Simulation summary

orthorhombic Er5Si4
functional: r2SCAN
(ρλ)_max (worst transport axis): 49.8 ×10⁻¹⁶ Ω m²
current spin polarisation P: 17 %

triclinic InIBr2 (P-1, no. 2)
functional: r2SCAN+rVV10
me*: 0.94 m_e